crystal	space group	case	functional	resistivity at 300 K [μΩ cm]	experiment
rocksalt InTe	-	-	GGA-PBEsol	18.1	-
B11 TiAg	P4/nmm	-1.5% biaxial strain in the (001) plane	GGA-PBEsol	15.3	-
hcp Re	P63/mmc	+1.5% (10-10) biaxial strain	GGA-PBEsol	14.2	unstrained Re (hcp, P63/mmc): resistivity = 18.7 μΩ cm (polycrystal, 295 K)
TaB	Cmcm	-	GGA-PBEsol	8.6	resistivity = 100 μΩ cm (293 K)
trigonal HfTi2N3	P-3m1	-	r²SCAN	23.9	-
cubic TiNbMoRu	F-43m	-	GGA-PBEsol	16.1	-
Cu3Au-type NbIr3	-	-	GGA-PBEsol	7.7	-
rock-salt LaS	Fm-3m	-	r²SCAN	18.2	resistivity = 25 μΩ cm (cubic)